We ran PBEsol ΔSCF on r2SCAN geometries on the Si–Ta complex (SiZr–TaZr) in monoclinic zirconium(IV) oxide (space group No. 14) (charge -1, atom: O with 1 Ta at 2.05 Å and 2 Zr at 2.13 to 2.20 Å, 2.0 Å from the defect) (remark: such values missed their lab check) and found that its oxygen 1s core-electron binding energy minus its value at the same site in the defect-free lattice is -0.60 eV and its O 1s XPS chemical shift vs. the mean of all oxygen sites in the defect-free crystal is -0.37 eV.
We ran PBEsol ΔSCF on r2SCAN+rVV10 geometries on an O atom (bonded to 2 H, and to Hf of the surface; donating an H bond to O) of intact adsorbed H2O on fluorinated monoclinic HfO2(001), with 7.6 bridging F per nm² (coverage 0.95 per nm²) (remark: not checked against measurements; one of several forms of this termination; the surface is metastable, as it has a lower form) and found that its ΔBE(O 1s) vs. gas-phase H2O (reference O bonded to 2 H) is 0.03 eV.
When an O atom (bonded to 2 Si at 1.70 to 1.73 Å and 1 Zr at 2.31 Å; 3.8 Å from the defect's centre; 0.2 Å into the amorphous ZrO2 from the interface) at an O vacancy (charge +2; 3.1 Å into the amorphous SiO2 from the interface) in a stack of all-amorphous ZrO2-on-SiO2 stack is calculated with HSE06 ΔSCF (remark: atoms' shifts narrowly missed their lab check; one small model of the interface), the change in the same atom's O 1s binding energy on introducing the defect is 1.83 eV.
When an O atom (bonded to 1 Si at 1.62 Å, 1 Hf at 2.10 Å and 1 Zr at 2.42 Å; 3.1 Å from the defect's centre; at the interface) at an O vacancy with added 2 H (charge 0; 0.9 Å into the orthorhombic Hf0.5Zr0.5O2 from the interface) in a stack of o-phase Hf0.5Zr0.5O2(100) on an amorphous SiO2 layer is calculated with r2SCAN ΔSCF on HSE06 geometries (remark: atoms' shifts narrowly missed their lab check; one small model of the interface; the alloy is an ordered stand-in), the change in the same atom's O 1s binding energy on introducing the defect is -0.28 eV.